Task: estimate the r²SCAN result for SrAg2ZnSn (Imm2).
Answer: formation energy from the elements -0.30 eV per atom

Task: estimate the r2SCAN+rVV10 result for K3Sr2PaTe6 (C2/m).
Answer: formation energy from the elements -1.52 eV per atom